diffusion of the Si vacancy along the (103)[010] symmetric tilt grain boundary in C11b MoSi2 | DFT (PBEsol) (remark: not checked against measurements) | E_seg relative to the same defect in bulk MoSi2 (negative = bound): -1.86 eV